Calculated properties

c-boron nitride, N_B defect, charge 0, atom: B with 4 N at 1.46 to 1.59 Å, 2.9 Å from the defect
functional: r²SCAN
ground-state partial charge on boron from Bader analysis: 2.21 e
B Bader charge variation ΔQ with respect to the perfect lattice: 0.02 e

dehydrated amorphous SiO2 with strained, exposed Si sites and 1.4 free OH/nm², B atom (bonded to 3 Cl, and to O of the surface) of intact adsorbed BCl3, coverage 0.69 per nm²
functional: r2SCAN on r2SCAN+rVV10 geometries
remark: one small patch, and a learned potential made the glass; the surface is metastable, as it has a lower form; at best metastable, as a reacted form is lower
Bader effective charge of boron in the ground state: 2.11 e
QTAIM charge of B in the presence of the core hole, including the hole's charge: 0.80 e
adsorbate Bader electron gain in the core-hole state (overstates charge transfer): 0.32